Calculated properties

Q: What does HSE06@PBE give for hexagonal Na3Sb (P63/mmc)?
A: The computed direct gap Eg,dir is 1.053 eV.
Measurements on Na3Sb (P63/mmc) find a band gap of 1.1 eV (α).

Q: What does PW91 give for Fe₂ScIn₃S₈ (No. 166)?
A: The electronic DOS in a window of about ±0.4 eV centered on the Fermi energy is 0.379 states/eV per atom, the spin polarization near the Fermi level is -97.56 % and the maximum local spin moment is 3.168 Bohr magnetons.

Q: What does DFT (r2SCAN) give for Mg₃CdCu₄O₈ (No. 38)?
A: The electronic DOS in a window of about ±0.4 eV centered on the Fermi energy is 0.276 states/eV per atom.

Task: estimate the DFT (r2SCAN) result for ScGa₂BN₄ (No. 156) (lattice fixed to that of ScAl₂BN₄).
Answer: computed band gap 2.58 eV

Task: estimate the DFT-PBE result for CoPtAl₂ (No. 123).
Answer: incompressibility 179 GPa

Q: What does B3LYP give for LaN3O6 (R3m) (-3.6% biaxial strain in the (0001) plane)?
A: The computed direct gap Eg,dir is 4.588 eV.

Q: What does MACE-MPA-0 (machine-learned potential) give for AsGa₂AlP₄ (No. 115)?
A: The cell volume per atom is 21.8 Å³/atom.

Task: estimate the WC result for Ge₃Se₂S₄ (No. 2).
Answer: computed direct gap Eg,dir 0.470 eV

Q: What does DFT (LDA) give for CsPbBr₂Cl (No. 123) ((110)-plane biaxial strain: -1%) (remark: without LO-TO splitting)?
A: The maximum zone-center phonon frequency (no LO-TO splitting) is 170 1/cm.

Q: What does DFT-PBEsol give for ZrCo₂ (No. 227)?
A: The density of states at the Fermi level is 1.274 states/eV per atom.

Task: estimate the Tersoff (force field) result for Ge3Si (Pmn21) (+1.5% uniaxial strain along [001]).
Answer: strain energy 2.171 meV atom⁻¹ and uniaxial stress (+ tensile, − compressive) 2.126 GPa

Task: estimate the SevenNet-0 (machine-learned potential) result for ordered AgCl₀.₅Br₀.₅ (No. 166).
Answer: cell volume per atom 23.7 Å³/atom